Computed values

Compound & Symmetry & Case & Functional & Average volume per atom [Å³/atom] \\
\hline
La2PdZnAs2O2 & P-4m2 & +0.8% biaxial strain in the (110) plane & DFT-HSE06 & 19.0 \\